DFT results

According to LAK on r²SCAN geometries, a Zn atom (bonded to 4 O; 3.68 Å from the defect) at interstitial H (charge +1; as a hydroxyl; nearest metals In at 2.5 Å, Zn at 2.6 Å, Zn at 2.8 Å, Ga at 2.9 Å and Zn at 3.2 Å) in low-density amorphous InGaZnO₄ (5.53 g/cm³) (remark: such values missed their lab check; a learned potential made the glass) has a quadrupole coupling C_Q of ⁶⁷Zn of -26.4 MHz.